Simulation summary

Al5Sb3Se3 (space group Pmm2) by PET-MAD-S 1.6 (machine-learned potential) -> V/N 28 Å3/atom
Ag3SeO4F (space group P-43m) by SevenNet-0 (machine-learned potential) -> V/N 16 Å3/atom
GaAl3P3Sb (space group Amm2) by LAK -> V/N 23 Å3/atom
NaAlP2SeS5 (space group P1) by r2SCAN+D3(BJ) -> V/N 21 Å3/atom
Sr2NbO4 (space group I4/mmm), +2% uniaxial strain along [110] by MACE-MPA-0 (machine-learned potential) -> V/N 15 Å3/atom
YScAl2N4 (space group P2/m), +1.2% biaxial strain in the (001) plane by PET-MAD-S 1.6 (machine-learned potential) -> V/N 11 Å3/atom
GaSeCl (space group P21/m) by SevenNet-0+D3(BJ) (machine-learned potential) (remark: doubtful: it relaxed to a cell whose proportions differ from the given one's by over 8%) -> V/N 26 Å3/atom
CdHgSTe (space group Pmm2), +0.8% biaxial strain in the (001) plane by PET-MAD-S 1.6 (machine-learned potential) -> V/N 30 Å3/atom
LaAl3 (space group Pm-3m) by rSCAN -> V/N 22 Å3/atom
Y3PSe2 (space group C2/m) by PET-OMAD-S (machine-learned potential) -> V/N 23 Å3/atom
Pt4NbV3 (space group I4/mmm) by HSE06 hybrid DFT -> V/N 14 Å3/atom
HfNiGe (space group P63mc) by DFT-LDA -> V/N 15 Å3/atom
MnCaSe2 (space group R-3m) by optPBE-vdW (remark: not the ground state) -> V/N 23 Å3/atom
ZrGe (space group Cmcm), -3% biaxial strain in the (001) plane by SCAN -> V/N 18 Å3/atom
TiNbW2N4 (space group Amm2) by r2SCAN meta-GGA -> V/N 10 Å3/atom
K3ScCl6 (space group R-3) by DFT-LDA -> V/N 28 Å3/atom